Crystal	Space group	Case	Functional	Energy of formation ΔEf at the BEEF-vdW level [eV per atom]	Bayesian error estimate for the energy of formation (BEEF-vdW) [eV per atom]	Spread in the energy relative to the mixture of competing phases [meV per atom]	Ensemble fraction with E < E(competing-phase mixture) [%]
Au2HfAl	Fm-3m	compare: mixture	BEEF-vdW	-0.428	0.159	37	37